rev-vdW-DF2 run on HCO adsorbed on Rh(111) precovered with 11.9 F per nm², 1.01 nm² cell (remark: this method missed its lab check on clean surfaces; an adsorbed state may be short-lived) finished: E_f [CH4(g)/H2O(g)/H2(g) reference] = 2.04 eV, weakening of adsorption relative to the clean surface (positive if weaker) = 0.83 eV
RPBE//rev-vdW-DF2 run on elementary step HCOOH* → HCO* + OH* on Ir(211) at an F precoverage of 12.8 nm⁻², supercell area of 1.09 nm² (remark: the barrier may be too high, as the path starts above the reactants' lowest state; the layer rearranges into a higher form than its reference, and a lower one may exist) finished: E_TS − E_IS, with the adsorbed reactant as initial state = 2.61 eV, apparent activation barrier, referenced to the gas-phase reactant = 2.39 eV, change in transition-state energy from the clean surface, with both energies relative to the gas = 2.16 eV
LAK on r²SCAN geometries run on non-crystalline In-Ga oxide of metal composition In:Ga = 1:5, Ga atom (bonded to 4 O at 1.83 to 1.89 Å), pristine, quenched model 7 (remark: such values missed their lab check; a learned potential made the glass) finished: nuclear quadrupole coupling constant C_Q of ⁷¹Ga = -15.0 MHz
RPBE//rev-vdW-DF2 run on the reaction CH3N(CH3)CH2C(CH3)O* → CH3CCH2N(CH3)CH3* + O* on Al-terminated NiAl(100) (remark: not checked against measurements) finished: reaction energy with each species adsorbed separately = -1.06 eV
optB88-vdW//rev-vdW-DF2 run on reaction 3/7 Mo5Si3(s) + Si3H8(g) → 15/7 MoSi2(s) + 4 H2(g) (remark: not checked against measurements) finished: reaction energy (electronic) = -1.86 eV, ΔG at 200 °C with each gas at 1 bar = -3.22 eV, ΔG at 300 °C with each gas at 1 bar = -3.46 eV, ΔG at 400 °C with each gas at 1 bar = -3.72 eV
optB88-vdW//rev-vdW-DF2 run on NH on the Al/Co-terminated (110) surface of CoAl at an initial Al(CH3) coverage of 6.6 nm⁻², supercell area of 0.91 nm² (remark: the same calculation in rev-vdW-DF2 missed its lab check on clean surfaces; an adsorbed state may be short-lived) finished: formation energy with NH3(g) and H2(g) as reference states = 0.05 eV, weakening of adsorption relative to the clean surface (positive if weaker) = 0.60 eV
r²SCAN+rVV10 run on otherwise H-covered Si(110), band of the bend of SiH bonded to Ge and two Si (2 modes per cell) beside the reacting site before the step Si2H6(g) → Si2H5* + H* (at two bonded surface atoms (bare Ge and bare Ge)), 1.3 nm² cell finished: position of the band's lowest-lying mode in the harmonic approximation = 609 cm⁻¹, highest harmonic frequency in the band = 639 cm⁻¹
HSE06 on r²SCAN geometries run on non-crystalline In-Ga oxide of metal composition In:Ga = 1:1, O atom (bonded to 1 In and 2 Ga; 3.51 Å from the defect) at an O vacancy (charge +2; the missing O was bonded to 2 In and 2 Ga; nearest metals Ga at 2.0 Å, Ga at 2.1 Å, In at 2.4 Å, In at 2.5 Å and Ga at 3.2 Å) (remark: such values missed their lab check; a learned potential made the glass) finished: ¹⁷O quadrupole coupling constant (C_Q) = 4.37 MHz
r²SCAN with HSE06 band edges + a hydrogenic model with r²SCAN's band mass run on cubic ordered Ga0.25Al0.75P (P-43m), sulfur at the phosphorus position (S_P), ordered alloy (remark: this method missed its lab check) finished: (0/+) thermodynamic transition level above the valence band edge = 2.16 eV, donor ionization energy (0/+) = 0.15 eV
ωB97M-V without VV10//ωB97X-D3(BJ) run on gaseous TeCl(NiPr2), name: chloro(diisopropylamido)tellurium (remark: not checked against measurements) finished: mean static electronic polarisability = 20.3 Å³
r²SCAN run on wurtzite-type ZnS with calcium substituted on 4.17% of the cation sites, no applied stress, one SQS realization with cell contents Zn46Ca2S48 (remark: not checked against measurements) finished: basal-plane static dielectric constant at fixed strain = 8.28, static dielectric constant along c at fixed strain = 8.83, in-plane optical dielectric constant (perpendicular to c) = 5.28, high-frequency relative permittivity ε_∞ along c = 5.38
ωB97M-V/SMD//B3LYP-D4 run on aqueous cleavage of the Si-O bond of Si(OSi(OH)3)F2-OSi(OH)3 (a cluster model of SiO2) by water (helped by H3PO4), with 3 extra explicit water molecules and 1 M etchant, via an associative route (remark: this method missed its lab check) finished: electronic energy of the adduct (third intermediate) referenced to the infinitely separated reactants = -32.9 kJ/mol, ΔE_elec of TS4 (Si–O cleavage) vs. separated reactants = -34.5 kJ/mol, electronic energy of the product complex relative to the isolated reactants = -45.6 kJ/mol
r²SCAN run on amorphous In-Ga-Zn-O (In:Ga:Zn = 2:1:3), H atom (neighbours In at 1.97 Å (which has 5 O), In at 2.04 Å (5 O); nearest O at 2.52 and 2.69 Å) at an O vacancy holding one H (charge +1; as H on metal; the missing O was bonded to 4 In; nearest metals In at 2.1 Å, In at 2.2 Å, In at 2.4 Å, In at 2.7 Å and Zn at 3.0 Å) (remark: such values missed their lab check, which had only other elements; a learned potential made the glass) finished: nuclear quadrupole coupling constant C_Q of ²H = 0.037 MHz, quadrupolar asymmetry = 0.35
optB88-vdW//rev-vdW-DF2 run on TaBr adsorbed on Si-terminated TaSi2(10-12) precovered with 15.7 Si per nm², 1.53 nm² cell (remark: the same calculation in rev-vdW-DF2 missed its lab check on clean surfaces; the layer has a lower arrangement that the search missed; the layer is metastable) finished: formation energy, ΔE_form, using solid Ta, HBr gas and H2 gas as references = -2.47 eV
ωB97M-V//ωB97X-D3(BJ) run on gaseous Se(NEt2)(OH), name: (diethylamido)(hydroxo)selenium finished: Se 4p contribution to the orbital occupied by the extra electron at the optimized anion geometry = 52 %, N 2p contribution to the orbital occupied by the extra electron at the optimized anion geometry = 20 %, O 2p contribution to the orbital occupied by the extra electron at the optimized anion geometry = 17 %, H 1s contribution to the orbital occupied by the extra electron at the optimized anion geometry = 4 %, rms radius of the added electron's orbital at the anion equilibrium geometry = 1.9 angstrom
HSE06 on r²SCAN+rVV10 geometries run on polar o-ZrO2 with 6.25% of the cations replaced by La and 1.56% of the O sites left vacant as compensation, in-plane lattice fixed to the polar phase's (001) plane at +2% biaxial strain, most stable orientation of this phase, one Zr30La2O63 special quasirandom structure (remark: not checked against measurements) finished: energy difference from the polar Pca2_1 film, E − E_film(Pca2_1) = -14.4 meV per formula unit
HSE06 on r²SCAN geometries run on amorphous In-Ga-Zn-O (In:Ga:Zn = 1:1:4), O atom (bonded to 2 Ga and 2 Zn; 2.59 Å from the defect) at interstitial H (charge -1; as a hydroxyl; nearest metals Ga at 2.4 Å, Ga at 2.6 Å, Ga at 2.6 Å, Zn at 2.7 Å and Zn at 2.8 Å) (remark: such values missed their lab check; a learned potential made the glass; it may ionize in a larger cell; metals trap two of the electrons, and in HSE06 such forms are almost never as stable as charge +1; includes a lasting rearrangement of the glass) finished: ¹⁷O quadrupole coupling constant (C_Q) = 4.58 MHz
PBEsol run on hydroxylated monoclinic HfO2(-111), with 2.3 terminal OH and 2.3 bridging OH per nm², band of the C-H stretch of CH bonded to two C and Ru (4 modes per cell) at the reacting site after the step O-H* + Ru(EtCp)(dmpd) → O-Ru(EtCp)* + Hdmpd (dmpd = 2,4-dimethylpentadienyl), 1.3 nm² cell (remark: the product may have lower forms) finished: bond length averaged over the stretching bonds = 1.093 angstrom
r²SCAN run on K atom occupying an Zr site in amorphous Cu50Zr50, unweighted average over sites (remark: a learned potential made the glass) finished: K Bader charge = 0.55 e, atoms-in-molecules (AIM) volume of K = 15.6 Å³, local magnetic moment of K = 0 Bohr magnetons, NN distance around K = 2.89 angstrom
harmonic transition-state theory on RPBE//rev-vdW-DF2 run on the reaction Ni(dmap)2* → Ni(CH3N(CH3)CHCH(CH3)O)(dmap)* + H* on Ni/Si-terminated NiSi(111), dmap: 1-dimethylamino-2-propoxide (remark: the barrier may be far too high, as the path may not begin at the reactant's lowest pose) finished: log10(k_1/s⁻¹), forward step, T = 200 °C = -13.4, log10(k_1/s⁻¹), forward step, T = 300 °C = -8.9, log10(k_1/s⁻¹), forward step, T = 400 °C = -5.7, log10 of the reverse rate constant in s⁻¹ at 300 °C, per site at unit coverages = -4.5, log10 of the reaction probability per gas-surface collision at 300 °C = -2.9
HSE06 run on zinc-blende GaP, vacancy-magnesium pair (V_Ga–Mg_Ga), lowest-energy structure taken separately for each charge (remark: the pair may not be bound; an unsure charge correction; not checked against measurements) finished: rate of change with pressure of E_T − E_V for the (-3/-4) level = 17 meV/GPa, ∂(E_CBM − ε(-3/-4))/∂P = -37 meV/GPa
r²SCAN+rVV10 run on substrate-free ZrO2 film 6 cation layers thick, cut parallel to the (101) plane of the tetragonal P42/nmc crystal, bare surfaces, dopants in the topmost cation plane, 1 Nb_Zr and 1 N_O per 45 Å² cell, indexing cell 3.6 × 3.6 × 5.2 Å (remark: not checked against measurements) finished: Nb incorporation energy from monoclinic NbON with monoclinic ZrO2 formed = 0.346 eV per Nb, ΔE_vac(doped) − ΔE_vac(undoped) with ΔE_vac taken as dopant-side face minus far face = -0.11 eV
r²SCAN ΔSCF on r²SCAN+rVV10 geometries run on bare (0001) surface of α-Al2O3, O atom (bonded to C, and to Al of the surface; O-C 1.17 Å, O-surface Al 2.05 Å; one of 2 alike) of intact adsorbed dicobalt hexacarbonyl tert-butylacetylene, coverage = 0.73/nm2 (remark: not checked against measurements; a bond of the surface opens; less sure, as electrons probably drifted into a level that the hole pulls down) finished: core-level O 1s binding-energy shift (relative to O bonded to C in gaseous CCTBA) = 0.22 eV, final-state (screening) part of the O 1s shift (relative to O bonded to C in gaseous CCTBA) = -1.01 eV
LAK on r²SCAN geometries run on amorphous In-Ga-Zn oxide (In:Ga:Zn = 3:2:1), In atom (bonded to 5 O; 3.02 Å from the defect) at interstitial H (charge +1; as a hydroxyl; nearest metals Ga at 2.2 Å, Ga at 2.4 Å, Zn at 2.5 Å, In at 3.0 Å and In at 3.0 Å) (remark: such values missed their lab check, which had only other elements; a learned potential made the glass) finished: ¹¹⁵In quadrupolar coupling constant C_Q = 237 MHz